Task: estimate the PBEsol on HSE06 geometries result for a substitutional Nb dopant in diamond cubic Si (space group Fd-3m, cubic) (charge state -1, S = 1, approximately Td symmetry).
Answer: net spin on all the Nb atoms 1.12 electrons and net spin on all the Si atoms 0.88 electrons